Simulation summary

| crystal | case | functional | remark | ¹⁷O QCC (C_Q) [MHz] |
|---|---|---|---|---|
| amorphous InGaZnO4 of low density (5.53 g/cm³) | O atom (bonded to 1 In and 2 Ga at 1.83 to 2.15 Å), defect-free, quenched sample 2 | LAK on r²SCAN geometries | such values missed their lab check; a learned potential made the glass | 3.95 |